Calculated properties

At the transition-state theory on rev-vdW-DF2//r²SCAN+rVV10 level, the reaction HfCp(NMe2)3 → C11H22HfN3* + H* (by C-H scission; HfCp(NMe2)3 = (cyclopentadienyl)tris(dimethylamido)hafnium) at a full inhibitor layer of pivalic acid (bound by tBuCOOH → C5H9O2* + ½ H2; 3.8 per nm²) on clean (0001) surface of ruthenium (1.57 nm² cell, gas at 10 Pa) (remark: not checked against measurements; a product has no bond to the surface, and might desorb; with estimated vibrations) shows a lg(k_rev/s⁻¹), T = 250 °C of -0.7. According to transition-state theory on optB88-vdW//r²SCAN+rVV10, the reaction Hf(NMe2)4 → C8H23HfN4* + H* (by C-H scission; Hf(NMe2)4 = tetrakis(dimethylamido)hafnium) at a full inhibitor layer of methoxytrimethylsilane (bound by SiMe3(OMe) → SiC4H11O* + ½ H2; 2.7 per nm²), less one molecule per cell, on clean (110) surface of tungsten (1.48 nm² cell, gas at 10 Pa) (remark: not checked against measurements; with estimated vibrations) has a lg(k_rev/s⁻¹), T = 250 °C of 2.1 and a log10 of the reaction probability per impingement at T = 250 °C of -5.5. According to transition-state theory on r²SCAN+rVV10, the reaction O-H* + MoF6 → O-MoF5* + HF at a full inhibitor layer of bis(dimethylamino)dimethylsilane (bound by SiMe2(NMe2)2 + H* → SiC4H12N* + C2H7N; 2.1 per nm²), less one molecule per cell, on amorphous SiO2 with 4.1 OH per nm² (1.45 nm² cell, gas at 10 Pa) (remark: not checked against measurements; one patch of a glass that a learned potential made; the reference layer relaxed to a lower form; the slab has a lower form; with estimated vibrations) has a lg(k_rev/s⁻¹), T = 400 °C of 7.4 and a log10 of the reaction probability per impingement at T = 400 °C of -7.1. At the transition-state theory on optB88-vdW//r²SCAN+rVV10 level, the reaction O-H* + Ru(EtCp)2 → O-Ru(EtCp)* + EtCpH (Ru(EtCp)2 = bis(ethylcyclopentadienyl)ruthenium) at a full inhibitor layer of acetylacetone (enol) (bound by Hacac + OH* → C5H7O2* + H2O; 3.3 per nm²) on amorphous HfO2 with 6.7 OH per nm² (1.19 nm² cell, gas at 10 Pa) (remark: not checked against measurements; a higher saddle may lie on the way; a surface atom is drawn up, over an unknown barrier; an unconfirmed saddle; one patch of a glass that a learned potential made; with estimated vibrations) shows a lg(k_rev/s⁻¹), T = 250 °C of 8.8 and a log10 of the reaction probability per impingement at T = 250 °C of -35.1. According to transition-state theory on r²SCAN+rVV10, the reaction MoO2Cl2 → MoO2Cl* + Cl* at a full inhibitor layer of hexafluoroacetylacetone (enol) (bound by Hhfac → C5HO2F6* + ½ H2; 2.8 per nm²) on clean TiN(100) (1.78 nm² cell, gas at 10 Pa) (remark: not checked against measurements; an unconfirmed saddle; with estimated vibrations) has a lg(k_rev/s⁻¹), T = 400 °C of 11.3. According to transition-state theory on optB88-vdW//r²SCAN+rVV10, the reaction WF6 → WF5* + F* on clean (110) surface of molybdenum (1.12 nm² cell, gas at 10 Pa) (remark: r2SCAN+rVV10 missed its lab check on sticking probabilities; a higher saddle may lie on the way; a lower path may exist) has a lg(k_rev/s⁻¹), T = 250 °C of 4.4. At the transition-state theory on rev-vdW-DF2//r²SCAN+rVV10 level, the reaction [C2H3O2]* + Hf(MeCp)2Me2 → Me* + [C2H3O2]Hf(MeCp)2Me (Hf(MeCp)2Me2 = dimethylbis(methylcyclopentadienyl)hafnium) at a full inhibitor layer of acetic acid (bound by AcOH + NH2* → C2H3O2* + NH3; 4.3 per nm²), less one molecule per cell, on amorphous Si3N4 with 4.3 NH2 and 4.3 NH per nm² (1.16 nm² cell, gas at 10 Pa) (remark: not checked against measurements; from a constrained structure, not a true saddle; its edge-sharing tetrahedra may be unusually reactive; one patch of a glass that a learned potential made; the slab has a lower form; with estimated vibrations) shows a lg(k_rev/s⁻¹), T = 250 °C of -10.5 and a log10 of the reaction probability per impingement at T = 250 °C of -15.8. According to transition-state theory on r²SCAN+rVV10, the reaction O-H* + MoCl5 → O-MoCl4* + HCl at a full inhibitor layer of acetylacetone (enol) (bound by Hacac + OH* → C5H7O2* + H2O; 3.6 per nm²), less one molecule per cell, on amorphous Al2O3 surface bearing 7.2 OH groups per nm² (1.11 nm² cell, gas at 10 Pa) (remark: not checked against measurements; a product has no bond to the surface, and might desorb; a surface atom is drawn up, over an unknown barrier; from a constrained structure, not a true saddle; one patch of a glass that a learned potential made; the slab has a lower form; the top may be a constrained point on the way into the layer; with estimated vibrations) has a lg(k_rev/s⁻¹), T = 400 °C of 0.4.